Calculated properties

rigid-ion Morse (force field) predicts that CaZn3O4 (C2/m) (remark: without LO-TO splitting) has a top optical phonon of 687 cm⁻¹.